DFT results

Formula	System	Theory	Remark	Result
adsorbate-free Cu(111)	C atom (bonded to 3 H and C) of intact adsorbed BuSH, adsorption density 1.14 nm⁻²	r2SCAN+rVV10	-	shortest C–H bond length 1.09 Å; maximum bond distance r_max(C–H) 1.10 Å; C–C bond length 1.52 Å; vertical position with respect to the top non-H surface atom prior to adsorption 3.6 Å
dissociative electron capture by FeCl yielding Fe⁻ + Cl in the gas phase	-	CCSD(T)//ωB97X-D3(BJ)	not checked against measurements; a ground state's spin is unsure	reaction threshold energy from thermochemistry at 0 K 3.52 eV
(-111)-oriented monoclinic ZrO2 after surface hydroxylation (4.5 × 10¹⁴ OH/cm² in bridging sites)	I atom (no bond to the surface; accepting 3 H bonds from O) of reacted SiH2I2 (split into SiH2 (on O and Zr), I (on Zr) and I (with no bond to the surface)), adsorption density 0.75 nm⁻²	HSE06 ΔSCF on r2SCAN+rVV10 geometries	not checked against measurements; other products may be lower	I 3d5/2 core-level shift (CLS) from the line of I bound to Si in gas-phase SiH2I2 -3.91 eV
bare bixbyite In2O3(111)	reaction In(CF3COO)* + CF3COOH(g) → In(CF3COO)2* + H* (on O) at a top In atom (originally bonded to 5 O), 1.78 nm² cell	ωB97M-V//r2SCAN+rVV10	not checked against measurements; a state may be metastable	reaction energy of the ligand uptake step -1.10 eV
vacuum-separated HfO2 (110) slab containing 3 cation planes and constructed from the tetragonal structure (space group P42/nmc)	pristine surface, indexed using lattice parameters 3.6, 3.6 and 5.2 Å	one-shot HSE06 on r2SCAN+rVV10 orbitals and geometries	not checked against measurements; the film left that phase as it relaxed, and what it became depends on the search; the k-mesh can miss a band edge	ionization energy averaged over both surfaces 8.37 eV; electron affinity averaged over both surfaces 2.52 eV; calculated band gap E_g (counting any surface states) 5.85 eV
BBr3 adsorbed on hydroxylated α-Al2O3(0001), with 15.3 bridging OH per nm²	coverage 0.73 per nm², intact	rev-vdW-DF2//r2SCAN+rVV10	not checked against measurements; a bond of the surface opens	adsorption energy, negative when adsorption is favourable -1.51 eV
amorphous In-Ga-O with In:Ga = 3:1	In atom (bonded to 6 O; to 5 O without the defect; 3.04 Å from the defect) at an O vacancy holding two H (charge +2; as one H on metal and a hydroxyl; the missing O was bonded to 1 In and 2 Ga; nearest metals In at 1.8 Å, Ga at 1.8 Å, Ga at 2.7 Å, Ga at 2.9 Å and Ga at 3.5 Å)	HSE06 on r2SCAN geometries	such values missed their lab check, which had only other elements; a learned potential made the glass; the sign means little, as η is near 1	¹¹⁵In nuclear quadrupole coupling constant (C_Q) 196 MHz
CH3OH* → CH2OH* + H* on ethylbenzene-precovered Mo(110) (1.7 molecules/nm²)	1.75 nm² cell, PhEt: ethylbenzene	harmonic transition-state theory on RPBE//rev-vdW-DF2	the search may have missed a lower arrangement of the layer; the reactant is unbound in this method, so this means little	log10 k_f(200 °C) in s⁻¹ 4.3; log10 k_f(300 °C) in s⁻¹ 5.6; log10 k_f(400 °C) in s⁻¹ 6.6
one H atom filling a monovacancy 2.2 Å beneath the W(110) surface	H sits at the side of the vacancy, whose formation is included	BEEF-vdW on rescaled rev-vdW-DF2 geometries	the same calculation in rev-vdW-DF2 missed its lab check on pure metals	substitution energy (H taken from gaseous ½ H2, W returned to solid W) 3.15 eV; segregation energy ΔE_seg referenced to a like site 4.4 Å beneath the surface (negative values favour this site) -0.14 eV
OH-terminated amorphous SiO2 (4.1 OH/nm²)	reaction O-SiH2I* + H2O → O-SiH2(OH)* + HI (co-reactant's ligand exchange; following O-H* + SiH2I2 → O-SiH2I* + HI; the grafted Si is bonded to one O of the surface), 1.45 nm² simulation cell	r2SCAN+rVV10	one patch of a glass that a learned potential made	d_Si-O (new bond, final state) 1.64 Å; d_H-O (new bond, final state) 0.98 Å
Sc in place of one Ir atom 4.4 Å below the Ir(111) surface	-	r2SCAN+rVV10 on rescaled rev-vdW-DF2 geometries	the same calculation in rev-vdW-DF2 missed its lab check on pure metals	energy to replace one iridium atom with scandium using the elemental solids as reservoirs -2.24 eV
the gas-phase reaction [La(OMe)3]2 → 2 La(OMe)3	-	a collision-limit estimate on ωB97M-V//PBE0-D3(BJ)	not checked against measurements	log10(k∞,max/s⁻¹) at 200 °C -3.8; log10(k∞,max/s⁻¹) at 300 °C 0.2; log10(k∞,max/s⁻¹) at 400 °C 3.1